{"compound": "TiNb2Mo", "space_group": "Fm-3m", "method": "PET-OMAD-S (machine-learned potential)", "lowest optical phonon frequency at Γ (imaginary shown as negative) [cm-1]": 166.1}
{"compound": "Be1 S1 Te2 Zn2", "space_group": "P63mc, hexagonal", "method": "MACE-MPA-0 (machine-learned potential)", "lowest optical phonon frequency at Γ (imaginary shown as negative) [cm-1]": 24.68}
{"compound": "La-Pd-Ni-Sn compound La3Pd2NiSn3", "space_group": "P-62m, hexagonal", "method": "PBEsol", "lowest optical phonon frequency at Γ (imaginary shown as negative) [cm-1]": 88.01}
{"compound": "Au3Ag7", "space_group": "C2/m", "method": "EAM (force field)", "lowest optical phonon frequency at Γ (imaginary shown as negative) [cm-1]": 51.06}
{"compound": "Hf5RuRh4", "space_group": "P4/mmm", "method": "PET-MAD-S 1.6 (machine-learned potential)", "lowest optical phonon frequency at Γ (imaginary shown as negative) [cm-1]": 33.75}
{"compound": "Fe-Ir compound Fe5Ir", "space_group": "P4/mmm, tetragonal", "method": "PBEsol", "lowest optical phonon frequency at Γ (imaginary shown as negative) [cm-1]": 113.9}
{"compound": "In2Ga2STe3", "space_group": "R3m", "method": "SevenNet-l3i5 (machine-learned potential)", "lowest optical phonon frequency at Γ (imaginary shown as negative) [cm-1]": 39.31}
{"compound": "Ti-W-Al compound Ti6WAl5", "space_group": "Cmmm, orthorhombic", "method": "EAM (force field)", "remark": "doubtful: it relaxed to a cell whose proportions differ from the given one's by over 8%", "lowest optical phonon frequency at Γ (imaginary shown as negative) [cm-1]": 89.56}